{"compound": "SnO", "space_group": "Pmn21", "system": "sheet, 1 layer", "method": "PBEsol+D3", "remark": "doubtful: it relaxed to a cell whose proportions differ from the given one's by over 8%", "cleavage energy [J/m2]": 0.54}
{"compound": "CuSnO2", "space_group": "P4mm", "system": "two-dimensional (2D) nanosheet, 3 layers", "method": "PBE+D3(BJ)", "cleavage energy [J/m2]": 0.40}
{"compound": "ordered GaSe0.5S0.5", "space_group": "P63mc", "system": "two-dimensional (2D) nanosheet, 1 layer", "method": "PBE+D3(BJ)", "cleavage energy [J/m2]": 0.30}
{"compound": "1T-TiSSe", "space_group": "P3m1", "system": "two-dimensional (2D) nanosheet, 3 layers", "method": "DFT (LDA)", "cleavage energy [J/m2]": 0.37}